* zincblende SiC, Si self-interstitial, 3C polytype, charge 0, C2v symmetry: PBEsol at r²SCAN's lattice length of the shortest Si–C bond at the defect center 1.777 angstrom